{"compound": "Co3Pt2", "space_group": "P-3m1", "system": "under biaxial strain of +1.5% in the (0001) plane, other dimensions fixed", "method": "PBEsol+SOC", "DOS near EF (about ±0.2 eV) [states/eV per atom]": 1.026, "largest local spin magnetic moment μ_spin [μB]": 1.837, "magnitude of the largest atomic orbital magnetic moment [μB]": 0.105}
{"compound": "zinc-blende aluminum nitride", "system": "at a pressure of 3 GPa", "method": "HSE06 hybrid DFT", "remark": "doubtful", "hole effective mass (harmonic mean over directions) [mₑ]": 0.659}
{"compound": "GeNbRu", "space_group": "P-6m2", "method": "WC", "E_f [eV atom⁻¹]": -0.40}
{"compound": "Ag3In", "space_group": "I4/mmm", "method": "MS2", "DOS near EF (about ±0.2 eV) [states/eV per atom]": 0.290, "average Fermi velocity [10⁵ m/s]": 12.87}
{"compound": "Be2Cd3Se4Te", "space_group": "R3m", "system": "uniaxial strain ε = +2% along [0001]", "method": "GGA-PBEsol", "total energy per atom referenced to zero strain [meV atom⁻¹]": 2.654, "uniaxial stress (+ tensile, − compressive) [GPa]": 1.727}
{"compound": "Ni3Pd3Sn2", "space_group": "P21/m", "method": "PET-OMAD-S (machine-learned potential)", "atomic volume [Å³ per atom]": 14.2}
{"compound": "AgBr2Cl2K2Li", "space_group": "Pmm2", "method": "HSE06 hybrid DFT", "onset of the high-absorption region (α ≥ 10/μm) [eV]": 5.317, "R at 589 nm [%]": 7.722, "index of refraction at 589 nm": 1.770, "optical constant k at λ = 589 nm": 0.000, "index of refraction at 193 nm": 2.105, "optical constant k at λ = 193 nm": 0.247}
{"compound": "Li2MnAs2O7", "space_group": "C2/c", "method": "PBE+U", "E_f [eV atom⁻¹]": -2.02}
{"compound": "C4H6N2S2Sn", "space_group": "Pmmn", "system": "at a pressure of 4 GPa", "method": "HSE06+D3", "me* [mₑ]": 0.81}
{"compound": "CuCr5Se8", "space_group": "F-43m", "system": "+2.4% biaxial strain in the (001) plane, other dimensions held", "method": "r²SCAN-L", "DOS near EF (about ±0.4 eV) [states/eV per atom]": 0.311, "spin polarization around the Fermi energy [%]": 87.81, "largest local spin magnetic moment μ_spin [μB]": 3.500}
{"compound": "As4HgIn4S", "space_group": "R3m", "method": "HSE06 hybrid DFT", "calculated E_gap [eV]": 0.33}
{"compound": "Ta2Se", "space_group": "C2/m", "method": "r2SCAN meta-GGA", "DOS near EF (about ±0.4 eV) [states/eV per atom]": 0.482}
{"compound": "Mn2Pd5Si", "space_group": "Pbam", "method": "GGA-PBEsol", "remark": "not the ground state", "atomic volume [Å³ per atom]": 14.1}
{"compound": "Ge3S2Te4", "space_group": "P3m1", "method": "DFT-LDA", "DOS near EF (about ±0.2 eV) [states/eV per atom]": 0.697}
{"compound": "As4PY5", "space_group": "Immm", "system": "+2.4% (001) biaxial strain", "method": "r2SCAN meta-GGA", "atomic volume [Å³ per atom]": 25.2}
{"compound": "Ga2La3RuZn3", "space_group": "P-62m", "method": "r2SCAN meta-GGA", "bulk modulus B [GPa]": 56}
{"compound": "Al2BrClTe2", "space_group": "Cm", "method": "r²SCAN+D3(BJ)", "atomic volume [Å³ per atom]": 32.2}
{"compound": "Cu3Pt4", "space_group": "R3", "method": "MS-B86bl", "DOS near EF (about ±0.2 eV) [states/eV per atom]": 0.803}
{"compound": "zeta-C3Ta4", "method": "HSE06 hybrid DFT", "atomic volume [Å³ per atom]": 12.2}
{"compound": "CsLiO8BrCl", "space_group": "R3m", "method": "r2SCAN meta-GGA", "calculated E_gap [eV]": 3.32}
{"compound": "bcc tungsten", "method": "HSE06 hybrid DFT", "DOS near EF (about ±0.2 eV) [states/eV per atom]": 0.301, "average Fermi velocity [10⁵ m/s]": 9.945}
{"compound": "MgS6Zn5", "space_group": "C222", "method": "HSE06 hybrid DFT", "calculated Eg^dir [eV]": 3.601, "hole effective mass (harmonic mean over directions) [mₑ]": 0.438}
{"compound": "SiV2", "space_group": "I4/mcm", "method": "MACE-MPA-0 (machine-learned potential)", "minimum optical phonon frequency ω_min at the Γ point (imaginary modes negative) [cm⁻¹]": 102.1}
{"compound": "Ga2AlN2As", "space_group": "Imm2", "method": "r2SCAN meta-GGA", "cell length a [Å]": 3.440, "b [Å]": 3.479, "unit-cell edge length c [Å]": 14.42, "D_calc [g/cc]": 5.182, "mean NN distance [Å]": 2.046}
{"compound": "CaS3Sn", "space_group": "Pm-3m", "system": "at a pressure of 12 GPa", "method": "DFT-LDA", "Voigt-Reuss-Hill Poisson ratio ν_VRH": 0.357, "polycrystalline longitudinal elastic wave velocity vl [km s⁻¹]": 6.532, "transverse sound velocity vt of the polycrystalline aggregate [km s⁻¹]": 3.083, "elastic Debye temperature θD [K]": 375.1}
{"compound": "C10H4I2N4S4", "space_group": "P21/c", "method": "r²SCAN+D3(BJ)", "remark": "doubtful: it relaxed to a cell whose proportions differ from the given one's by over 8%", "E_f [eV atom⁻¹]": 0.15}
{"compound": "Fe3VZr2", "space_group": "R-3m", "system": "collinear up-up-down state", "method": "WC", "net magnetic moment μ [μB per atom]": 0.00}
{"compound": "HfSnS3Se", "space_group": "Cm", "system": "-2.4% uniaxial strain along [010]", "method": "DFT-LDA", "DOS near EF (about ±0.2 eV) [states/eV per atom]": 0.161}
{"compound": "Au2Mn", "space_group": "I4/mmm", "method": "GGA-PBEsol", "net magnetic moment μ [μB per atom]": 1.32, "lab value": "saturation moment per atom = 1.16 μB (in a saturating field, field-induced ferromagnetic state, above 20 kOe)"}
{"compound": "AsH4K", "space_group": "C2", "method": "RPA@r²SCAN", "remark": "doubtful: it includes the strain energy of another functional's geometry", "E_f [eV atom⁻¹]": 0.04}
{"compound": "In2GaAlN4", "space_group": "Amm2", "system": "+0.5% uniaxial strain along [100]", "method": "WC", "calculated E_gap [eV]": 0.63}
{"compound": "Sn4P5", "space_group": "C2/m", "method": "WC", "remark": "doubtful: it includes the strain energy of another functional's geometry", "E_f [eV atom⁻¹]": 0.12}